Computed values

HSE06@PBE predicts that InHF2 (P4/mmm, #123) (biaxially strained by -1.6% in the (001) plane) has a calculated bandgap of 2.45 eV.